Within r2SCAN+rVV10, Zn$_{0.67}$Mg$_{0.33}$O (wurtzite), La content 8.33% of cation sites, compensating cation vacancies 4.17% of cation sites (zero stress, single Zn$_{26}$Mg$_{16}$La$_4$O$_{48}$ SQS, homogeneous polarization switching via the nonpolar h-BN-like phase) (remark: this method missed its lab check; includes an atom's hop to another site; real films switch at far lower fields) is found to have an intrinsic coercive field from max. dE/dP along the path, forward switching of 13.3 MV/cm and an ideal coercive field from the steepest point of the switching energy profile, backward of 15.5 MV/cm.

An aluminum atom occupying a silicon lattice site next to a phosphorus atom occupying a silicon lattice site (Al$_{\mathrm{Si}}$–P$_{\mathrm{Si}}$) in zircon-type HfO$_4$Si (charge state -1, total spin 1/2, approximate point group C1) was studied in r2SCAN on HSE06 geometries (remark: this charge is never the stable one), where its total net spin on aluminum atoms equals 0.00 electrons, its total net spin on hafnium atoms equals 0.05 electrons, its total net spin on oxygen atoms equals 0.47 electrons, its total net spin on phosphorus atoms equals 0.48 electrons and its total net spin on silicon atoms equals 0.01 electrons.

Within r²SCAN, Li migration by the interstitial mechanism in TaN (space group P-62m) (remark: not checked against measurements) is found to have an energy barrier for migration parallel to [001] of 1.12 eV and a 3D migration barrier of 2.28 eV.

the reaction CH3C(O)2CHC(CH2)O* + O* → CH3C(O)2CHC(CH)O* + OH* on Ir(100) was studied in rev-vdW-DF2, where its C–H distance in the transition state, breaking bond equals 1.52 Å, its length of the forming H-O bond in the transition state equals 1.19 Å, its abs(ν$_{imag}$) at the TS, rigid slab equals 1414 cm-1, its q$_{ads}$(TS), net Bader charge equals -1.95 e and its zero-point energy correction to the forward activation energy equals -0.17 eV.

Within r2SCAN with semicore states, an O atom (bonded to 2 In, 1 Ga and 1 Zn at 1.91 to 2.26 Å) in amorphous In-Ga-Zn oxide (In:Ga:Zn = 2:3:1) (defect-free, quenched sample 5) (remark: such values missed their lab check; a learned potential made the glass) is found to have a ¹⁷O NMR quadrupolar coupling parameter C_Q of -2.63 MHz.

The band of the wag of H bonded to Ru and Si (the higher in wavenumber of 2 such; one mode per cell) at the reacting site before the step SiH3* → SiH2* + H* (earlier: SiH4 dissociates at its bond to H) on Ru(0001) (clean) (cell area 1.0 nm²) was studied in r2SCAN+rVV10 (remark: not checked against measurements; other bonds also changed, which the equation doesn't show), where its out-of-plane IR intensity per cell equals 0.0 km/mol.

Within r2SCAN+rVV10, a shorted capacitor of monoclinic (P21/c) HfO2 (001) between O-ended IrO2(100) electrodes (8 cation planes thick, clamped to the polar phase's lattice, twofold axis a along the polar phase's long axis, rutile IrO2 strained to fit the film, abrupt single-domain model, planes counted from an interface, mean of both sides) (remark: not checked against measurements; the electrode is strained by up to 5.1%; an electrode reconstructed) is found to have an average cation Bader charge in cation layer 1 of 2.62 e, an average cation Bader charge in cation layer 2 of 2.64 e, an average cation Bader charge in cation layer 3 of 2.64 e and an average cation Bader charge in cation layer 4 of 2.64 e.

Within r²SCAN, a Ga atom (bonded to 4 O; 3.76 Å from the defect) at interstitial H (charge -1; as a hydroxyl; nearest metals Ga at 2.5 Å, In at 2.6 Å, Zn at 2.6 Å, Zn at 3.0 Å and In at 3.1 Å) in amorphous 3:2:1 indium-gallium-zinc oxide (remark: not checked against measurements; a learned potential made the glass; it may ionize in a larger cell; metals trap two of the electrons, and in HSE06 such forms are almost never as stable as charge +1; includes a lasting rearrangement of the glass; without the cell's charged background, about 0.2 eV higher per unit of positive charge; with the core hole its sign may differ) is found to have an initial-state gallium 1s core-electron binding energy minus its mean value in the film without defects of -0.03 eV and a Ga 1s binding energy shift in the initial-state approximation, relative to the same atom without the defect of 0.04 eV.

Within HISS, a copper atom occupying an aluminum lattice site (Cu$_{\mathrm{Al}}$) in rhombohedral AlLaO$_3$ (spin magnetic moments of 2 and 1 μB in charge states 0 and -1, respectively) (remark: such values missed their lab check) is found to have a vertical photoluminescence energy for electron capture at charge 0 of 2.79 eV, an E$_{opt}$ (vertical), electron photoionization to the conduction band from charge -1 of 5.10 eV, a vertical optical emission energy, defect to valence band, charge -1 before capture of 1.06 eV and a Franck-Condon photoionization energy for hole release from charge 0 of 3.37 eV.

Within HSE, La on Zr's site in monoclinic ZrO2 (space group P21/c) (charge +2, spin 3/2, about C1 symmetry, nucleus: Zr with 7 O at 2.03 to 2.33 Å, 9.43 Å from the atom with the most spin) (remark: a lower, rearranged state exists; the isotropic part is numerically unsure by about 3 MHz; the isotropic part lacks core polarization) is found to have a ⁹¹Zr hyperfine interaction tensor eigenvalue closest to zero of -1.36 MHz, a ⁹¹Zr principal hyperfine coupling constant of intermediate magnitude of -1.44 MHz and a ⁹¹Zr principal hyperfine coupling constant of largest magnitude of -5.64 MHz.

Rh(CH$_3$)(CO)$_2$ adsorbed on the Rh (100) facet was studied in r2SCAN+rVV10//rev-vdW-DF2 (remark: the same calculation in rev-vdW-DF2 missed its lab check), where its ΔE$_{form}$ (ref. Rh(s), CH$_4$(g), H$_2$O(g), H$_2$(g)) equals 2.66 eV.

Within r2SCAN on HSE06 geometries, a gallium atom occupying a silicon lattice site next to a vanadium atom occupying a silicon lattice site in 4H-CSi (4H polytype, Si(h) and Si(k) sites, q = -1, S = 1/2, symmetry ~Cs) is found to have a total net spin on carbon atoms of -0.06 electrons, a total net spin on gallium atoms of 0.00 electrons, a total net spin on silicon atoms of 0.08 electrons and a total net spin on vanadium atoms of 0.98 electrons.

An aluminum atom occupying an yttrium lattice site next to a hydrogen interstitial defect (Al$_{\mathrm{Y}}$–H$_{\mathrm{i}}$) in cubic O$_3$Y$_2$ (charge +2, spin 1/2, on the Y site with 6 O at a mean 2.28 Å, about C1 symmetry, nucleus: Y with 6 O at 2.23 to 2.37 Å, 2.25 Å from the atom with the most spin) was studied in HSE, where its Voronoi spin population of the atom equals -0.013 electrons, its s-projected spin magnetization within the atom's PAW sphere equals -0.002 electrons, its integrated p spin density inside the atomic PAW sphere equals -0.007 electrons and its d-projected spin magnetization within the atom's PAW sphere equals -0.015 electrons.

a bilayer of GaSe-type Ga2SSe (S-Ga-Ga-Se from the bottom) on H-MoTe2 in AbA BaaB stacking (sites lettered from the bottom, anions in capitals, strained to a common lattice) was studied in HSE06-D3(BJ) on r2SCAN+rVV10 geometries (remark: not checked against measurements), where its dipole potential step (upper vacuum relative to lower vacuum) equals 238.6 mV.

Within r²SCAN, S on O's site next to interstitial F in α-quartz SiO2 (space group P3221) (charge +1, C1 symmetry, atom: the defect's S, with 1 F and 2 Si as neighbours) is found to have an Einstein wavenumber ν̃_E in the stiffest direction with the remaining atoms held fixed of 482 cm-1, an Einstein-oscillator wavenumber ν̃_E for one atom vibrating along its second-stiffest axis in an otherwise rigid lattice of 401 cm-1 and an Einstein wavenumber along the softest principal axis (all other atoms fixed) of 299 cm-1.

Within r2SCAN ΔSCF on r2SCAN+rVV10 geometries, a Cl atom (in Cl4W; bonded to W) of the adsorbed product of the step O-H* + WCl5 → O-WCl4* + HCl on ($\bar{1}$11)-oriented monoclinic HfO$_2$ after surface hydroxylation (2.3 × 10¹⁴ terminal and 2.3 × 10¹⁴ bridging OH groups/cm²) (coverage 0.76 × 10¹⁴ cm⁻²) (remark: not checked against measurements; the product may have lower forms) is found to have an E$_B$(Cl 2p3/2) − E$_B$(Cl 2p3/2, Cl bonded to H in HCl gas) of -3.96 eV, an initial-state component of the Cl 2p3/2 binding energy shift with respect to Cl bound to H in gaseous HCl of -1.22 eV and a Cl 2p3/2 core-level shift minus its initial-state part, relative to Cl bonded to H in gas-phase HCl of -2.74 eV.

Within r²SCAN, an O atom (bonded to 4 In; 3.24 Å from the defect) at an O vacancy holding one H (charge +1; as H on metal; the missing O was bonded to 3 In and 1 Zn; nearest metals Zn at 2.0 Å, In at 2.1 Å, In at 2.2 Å, In at 2.8 Å and In at 3.5 Å) in amorphous In-Zn oxide (In:Zn = 2:1) (remark: not checked against measurements; a learned potential made the glass; without the cell's charged background, about 0.2 eV higher per unit of positive charge; with the core hole its sign may differ) is found to have an initial-state oxygen 1s core-electron binding energy minus its mean value in the film without defects of 0.27 eV and an O 1s binding energy shift in the initial-state approximation, relative to the same atom without the defect of 0.15 eV.

Within RPBE on r2SCAN geometries, an extra Ge atom in amorphous MoN (relaxed from the largest voids, mean over sites) (remark: the same calculation in r2SCAN missed its lab check; a learned potential made the glass; single hops understate the barrier to diffusion) is found to have an energy barrier of the most facile single hop of 1.37 eV.

Within transition-state theory with Eckart tunneling on r2SCAN-D4//ωB97X-D3(BJ), the gas-phase protonolysis CpNi(NO) + HI → NiI(NO) + CpH (remark: the same calculation in ωB97M-V missed its lab check on rates; spin-contaminated) is found to have a log10 k$_{HPL}$ at 100 °C (k in cm³/molecule/s) of -23.2, a log10 k$_{HPL}$ at 200 °C (k in cm³/molecule/s) of -20.8, a log10 k$_{HPL}$ at 300 °C (k in cm³/molecule/s) of -19.2 and a log10 k$_{HPL}$ at 400 °C (k in cm³/molecule/s) of -18.1.

Within DD-PBE0, F on O's site in amorphous In-Ga oxide (In:Ga = 1:1) (remark: a learned potential made the glass; not checked against measurements; the sites that gave a value needn't be typical) is found to have a standard deviation over sites of the Fermi level, counted upwards from the conduction band minimum, at which the ion takes two electrons and parts into a neutral O vacancy and a distant ion (charge +1) of 0.23 eV.

Dissolved Zn in Ti2N (space group P42/mnm) (rich limits set by the pure elements or spontaneous vacancies, ignoring other compounds) was studied in PBEsol on r2SCAN geometries (remark: the same calculation in r2SCAN missed its lab check), where its equilibrium activation energy for diffusion by the Ti vacancy mechanism, relative to its most stable site (Ti-rich limit) equals 6.07 eV and its activation energy for Ti-vacancy-mediated diffusion at equilibrium under N-rich conditions, referenced to the most stable site equals 3.83 eV.

a single W adatom on W(110) with Mo in a quarter of its top layer was studied in r2SCAN+rVV10 (remark: this method missed its lab check on metal adatoms; the added element's arrangement is assumed), where its adatom binding energy relative to the free atom (negative = bound) equals -6.869 eV.

Within PBEsol ΔSCF on r2SCAN+rVV10 geometries, a C atom (in C2H5Al; bonded to 2 H, C and Al) of the adsorbed product of the step O-H* + O-AlEt2* → (O)2AlEt* + C2H6 (earlier: AlEt3 monomer binds at O-H and loses Et as C2H6) on amorphous InGaZnO$_4$ with 6.9 OH groups/nm² (coverage 0.86 × 10¹⁴ cm⁻²) (remark: its lab check passed, but had no case like this; one small patch, and a learned potential made the glass; the surface is metastable, as it has a lower form; the product may have lower forms) is found to have a BE(C 1s) relative to E$_{vac}$ of the surface prior to adsorption (single-line experimental calibration) of 287.86 eV.

Within rev-vdW-DF2, an ordered monolayer of the amine C12H27N (R-NH2 → RNH2*, R = dodecyl) on unmodified silver (111) (packing density 4.63 molecules/nm², 1 per supercell) (remark: this kind of calculation missed its lab check; such tilts were far too large) is found to have a cant angle of the chains from the surface normal of 37 °.